Calculated properties

compound & space group & theory & B$_0$ [GPa] \\
\hline
Ti$_3$Ni$_{13}$ & P$\bar{6}$m2 & PET-OMat-S (machine-learned potential) & 195 \\
KBiSeTe & R3m & PET-OMAD-S (machine-learned potential) & 30 \\
WFe2Ni & I-4m2 & SevenNet-l3i5 (machine-learned potential) & 285 \\
GaAl3BAs5 & Imm2 & DFT (PBEsol) & 79 \\